Ca6S5Te [C2/m, no. 12] was studied in PET-OMAD-S (machine-learned potential), where its Hill shear modulus equals 35.97 GPa, its Hill-averaged Young's modulus equals 88.28 GPa, its Poisson's ratio (Hill) equals 0.227, its speed of sound (longitudinal, polycrystalline) equals 5.754 km s⁻¹, its isotropic aggregate V_S equals 3.418 km s⁻¹ and its Debye temperature (elastic) equals 392.0 K.
Within DD-RSH-CAM, calcium hafnate (CaHfO3) [Imma, no. 74] is found to have a calculated minimum direct band gap of 6.948 eV.
Ti4W [R-3m] was studied in r²SCAN, where its calculated energy band gap equals 0.0 eV.
AlGa2ScN4 [Pmm2, no. 25] (uniaxial strain ∥ [100]: +3%) was studied in GGA-PBEsol, where its E_strain equals 7.471 meV/atom and its σ_uniaxial (tensile > 0) equals 6.669 GPa.